Simulation summary

rhombohedral NaNCO [R3m, No. 160] ((0001) plane strained biaxially by -0.75%) was studied in r²SCAN, where its ε$_{zz}$ (z normal to the (0001) plane) equals 0.349 %.

Within GGA-PBEsol, rhombohedral Al$_{4}$C$_{3}$ ((0001) plane strained biaxially by -0.8%) is found to have an ε$_{zz}$ (z normal to the (0001) plane) of 0.238 %.

Within GGA-PBEsol, the aluminum nitride AlN ((0001) plane strained biaxially by -1%) is found to have an ε$_{zz}$ (z normal to the (0001) plane) of 0.606 %.

hexagonal magnesium molybdenum nitride MgMoN$_{2}$ [P6$_{3}$/mmc, No. 194] ((0001) plane strained biaxially by -2%) was studied in GGA-PBEsol, where its ε$_{zz}$ (z normal to the (0001) plane) equals 0.737 %.